DFT results

- monoclinic Ag$_2$S$_5$ (space group C2): r2SCAN+rVV10 modulus of rigidity (G) 14 GPa, modulus of elasticity in tension 37 GPa
- orthorhombic Sc$_2$Te$_2$Se (space group Immm): DFT (r2SCAN) modulus of rigidity (G) 30 GPa, modulus of elasticity in tension 72 GPa